GaAlP2 (space group P3m1), (11-20) surface, 9.6 Å film
functional: rSCAN
remark: doubtful: it includes the strain energy of another functional's geometry
surface energy: 0.87 J/m^2

rhombohedral Bi (space group R-3m), (11-20) facet, 11.5 Å film
functional: DFT (LDA)
remark: doubtful: it includes the strain energy of another functional's geometry
surface energy: 0.54 J/m^2
experiment: Bi (phase not stated): mean surface energy = 0.5 J/m² (513 K)

ordered NbAs0.5P0.5 (space group Pc), (010) facet, 14.3 Å film
functional: WC
remark: doubtful: it includes the strain energy of another functional's geometry
surface energy: 2.16 J/m^2

InSc2BN4 (space group Cm), (010) facet, 3.4 Å film
functional: DFT-PBE
remark: doubtful: it includes the strain energy of another functional's geometry
surface energy: 0.45 J/m^2

Ga2AlAsSb2 (space group Imm2), (100) facet, 8.6 Å film
functional: DFT-r2SCAN
surface energy: 0.62 J/m^2

Pt2Pd4GeSi2 (space group Amm2), (110) facet, 5.2 Å film
functional: DFT-PBEsol
remark: doubtful: it includes the strain energy of another functional's geometry
surface energy: 1.78 J/m^2

ScCuTe2 (space group P3m1), (11-20) facet, 4.2 Å film
functional: DFT-PBE
surface energy: 0.27 J/m^2

zincblende ZnSe, (110) facet, 8.1 Å film
functional: PET-OMat-S (machine-learned potential)
surface energy: 0.30 J/m^2
experiment: surface energy = 0.6 J/m² ((110) face, fracture energy, fracture experiments)

B20 MnSi (space group P213), (001) surface, 9.0 Å film
functional: DFT (LDA)
remark: doubtful: it includes the strain energy of another functional's geometry
surface energy: 2.83 J/m^2

ordered FeSe0.5Te0.5 (space group Pmmn), (100) facet, 3.9 Å film
functional: DFT (LDA)
remark: doubtful: it includes the strain energy of another functional's geometry
surface energy: 0.44 J/m^2

NbVO5 (space group Pmn2_1), (100) facet, 7.4 Å film
functional: DFT-PBE
surface energy: 0.36 J/m^2

InGaTe5 (space group I-4), (100) surface, 15.9 Å film
functional: DFT-PBEsol
surface energy: 0.24 J/m^2

CuIn4 (space group Ccce), (110) facet, 5.4 Å film
functional: DFT-PBEsol
surface energy: 0.55 J/m^2

SiO2 (space group Pna2_1), (010) facet, 14.2 Å film
functional: MACE-MPA-0 (machine-learned potential)
surface energy: 1.87 J/m^2
experiment: SiO2 (amorphous, fused silica): mean surface energy = 0.3 J/m² (approximate, solid-vapour)

tetragonal TlInSe2, (101) facet, 10.4 Å film
functional: DFT (LDA)
remark: doubtful: it includes the strain energy of another functional's geometry
surface energy: 0.61 J/m^2

Fe2PtNi (space group Pmmm), (110) facet, 4.2 Å film
functional: EAM (force field)
surface energy: 2.13 J/m^2